| Formula | Theory | Remark | Result |
|---|---|---|---|
| Al$_{2}$O$_{3}$-SiO$_{2}$-MgO glass (32.2 mol% SiO$_{2}$ and 28 mol% MgO, balance Al$_{2}$O$_{3}$) | r²SCAN+rVV10 | a learned potential made the glass | phonon heat capacity C$_{v}$(100 K) in the harmonic approximation 0.248 J g⁻¹ K⁻¹; phonon heat capacity C$_{v}$(150 K) in the harmonic approximation 0.422 J g⁻¹ K⁻¹; phonon heat capacity C$_{v}$(200 K) in the harmonic approximation 0.571 J g⁻¹ K⁻¹; phonon heat capacity C$_{v}$(250 K) in the harmonic approximation 0.694 J g⁻¹ K⁻¹; phonon heat capacity C$_{v}$(300 K) in the harmonic approximation 0.792 J g⁻¹ K⁻¹; phonon heat capacity C$_{v}$(400 K) in the harmonic approximation 0.930 J g⁻¹ K⁻¹ |
| Fe$_{58}$Nb$_{16}$Si$_{16}$B$_{10}$ glass | r2SCAN meta-GGA | a learned potential made the glass | phonon heat capacity C$_{v}$(500 K) in the harmonic approximation 0.449 J g⁻¹ K⁻¹; phonon heat capacity C$_{v}$(600 K) in the harmonic approximation 0.456 J g⁻¹ K⁻¹ |
| amorphous Si71Mg29 oxide | r²SCAN+rVV10 | a learned potential made the glass | phonon heat capacity C$_{v}$(100 K) in the harmonic approximation 0.273 J g⁻¹ K⁻¹; phonon heat capacity C$_{v}$(150 K) in the harmonic approximation 0.437 J g⁻¹ K⁻¹; phonon heat capacity C$_{v}$(200 K) in the harmonic approximation 0.573 J g⁻¹ K⁻¹; phonon heat capacity C$_{v}$(250 K) in the harmonic approximation 0.683 J g⁻¹ K⁻¹; phonon heat capacity C$_{v}$(300 K) in the harmonic approximation 0.774 J g⁻¹ K⁻¹; phonon heat capacity C$_{v}$(400 K) in the harmonic approximation 0.909 J g⁻¹ K⁻¹ |
| amorphous Fe73Ni14P13 | r2SCAN meta-GGA | a learned potential made the glass | phonon heat capacity C$_{v}$(100 K) in the harmonic approximation 0.249 J g⁻¹ K⁻¹; phonon heat capacity C$_{v}$(150 K) in the harmonic approximation 0.338 J g⁻¹ K⁻¹; phonon heat capacity C$_{v}$(200 K) in the harmonic approximation 0.385 J g⁻¹ K⁻¹; phonon heat capacity C$_{v}$(250 K) in the harmonic approximation 0.412 J g⁻¹ K⁻¹; phonon heat capacity C$_{v}$(300 K) in the harmonic approximation 0.428 J g⁻¹ K⁻¹; phonon heat capacity C$_{v}$(400 K) in the harmonic approximation 0.445 J g⁻¹ K⁻¹ |
| Ga$_{2}$O$_{3}$-In$_{2}$O$_{3}$-HfO$_{2}$ glass (31 mol% Ga$_{2}$O$_{3}$ and 24 mol% In$_{2}$O$_{3}$, balance HfO$_{2}$) | r²SCAN+rVV10 | a learned potential made the glass | phonon heat capacity C$_{v}$(500 K) in the harmonic approximation 0.417 J g⁻¹ K⁻¹; phonon heat capacity C$_{v}$(600 K) in the harmonic approximation 0.430 J g⁻¹ K⁻¹ |
| Si$_{0.48}$B$_{0.29}$H$_{0.23}$ glass (ρ = 2.258 g/cm³) | r²SCAN+rVV10 | a learned potential made the glass | phonon heat capacity C$_{v}$(100 K) in the harmonic approximation 0.291 J g⁻¹ K⁻¹; phonon heat capacity C$_{v}$(150 K) in the harmonic approximation 0.469 J g⁻¹ K⁻¹; phonon heat capacity C$_{v}$(200 K) in the harmonic approximation 0.627 J g⁻¹ K⁻¹; phonon heat capacity C$_{v}$(250 K) in the harmonic approximation 0.761 J g⁻¹ K⁻¹; phonon heat capacity C$_{v}$(300 K) in the harmonic approximation 0.870 J g⁻¹ K⁻¹; phonon heat capacity C$_{v}$(400 K) in the harmonic approximation 1.03 J g⁻¹ K⁻¹ |
| amorphous Ta58Ge30Zr12 oxide | r²SCAN+rVV10 | a learned potential made the glass | phonon heat capacity C$_{v}$(500 K) in the harmonic approximation 0.410 J g⁻¹ K⁻¹; phonon heat capacity C$_{v}$(600 K) in the harmonic approximation 0.426 J g⁻¹ K⁻¹ |
| amorphous C56H28Si11O5 at 1.690 g/cm³ | r²SCAN+rVV10 | a learned potential made the glass | phonon heat capacity C$_{v}$(500 K) in the harmonic approximation 1.37 J g⁻¹ K⁻¹; phonon heat capacity C$_{v}$(600 K) in the harmonic approximation 1.53 J g⁻¹ K⁻¹ |
| SiO$_{2}$-ZrO$_{2}$-P$_{2}$O$_{5}$ glass (23.7 mol% ZrO$_{2}$ and 3.1 mol% P$_{2}$O$_{5}$, balance SiO$_{2}$) | r²SCAN+rVV10 | a learned potential made the glass; the cells have voids | phonon heat capacity C$_{v}$(500 K) in the harmonic approximation 0.806 J g⁻¹ K⁻¹; phonon heat capacity C$_{v}$(600 K) in the harmonic approximation 0.854 J g⁻¹ K⁻¹ |
| amorphous As33Ga12Se31Te24 | r²SCAN+rVV10 | a learned potential made the glass | phonon heat capacity C$_{v}$(500 K) in the harmonic approximation 0.278 J g⁻¹ K⁻¹; phonon heat capacity C$_{v}$(600 K) in the harmonic approximation 0.280 J g⁻¹ K⁻¹ |
| amorphous Zr55Co45 | r2SCAN meta-GGA | a learned potential made the glass | phonon heat capacity C$_{v}$(500 K) in the harmonic approximation 0.319 J g⁻¹ K⁻¹; phonon heat capacity C$_{v}$(600 K) in the harmonic approximation 0.321 J g⁻¹ K⁻¹ |
| HfO$_{2}$-PbO-SiO$_{2}$ glass (25 mol% PbO and 10 mol% SiO$_{2}$, balance HfO$_{2}$) | r²SCAN+rVV10 | a learned potential made the glass | phonon heat capacity C$_{v}$(500 K) in the harmonic approximation 0.309 J g⁻¹ K⁻¹; phonon heat capacity C$_{v}$(600 K) in the harmonic approximation 0.319 J g⁻¹ K⁻¹ |